Computed values

Crystal  Space group  System  Functional  Remark  Result
Cu3Al  Pmmn  V_Al-O_i complex, cell chosen so that a < b  RPBE + defect scattering theory  not checked against measurements; only metastable, as the same atoms are lower as a pair  direction-averaged residual resistivity per atomic percent in the dilute limit 14.8 μΩ cm per at.%
AuAl  P21/m  interstitial N next to a vacancy of Al, vacancy on the 2e Al site whose nearest neighbor is Au at 2.59 Å, in a hole beside the vacant site, cell with β = 92°  r²SCAN + defect scattering theory  not checked against measurements; only metastable, as the same atoms are lower as a pair  direction-averaged residual resistivity per atomic percent in the dilute limit 34.5 μΩ cm per at.%; dilute-limit defect resistivity per at.% for current along a 53.8 μΩ cm per at.%; b-axis residual resistivity per atomic percent in the dilute limit 30.5 μΩ cm per at.%; dilute-limit defect resistivity per at.% for current along c 19.3 μΩ cm per at.%
CoSi2  Fm-3m  cobalt-site vacancy paired with interstitial vanadium, in a hole beside the vacant site  LAK + defect scattering theory  not checked against measurements  residual resistivity increase per at.% of defects, dilute limit 21.2 μΩ cm per at.%
TiSi2  Cmcm  V_Ti-N_i complex  RPBE + defect scattering theory  not checked against measurements  direction-averaged residual resistivity per atomic percent in the dilute limit 83.3 μΩ cm per at.%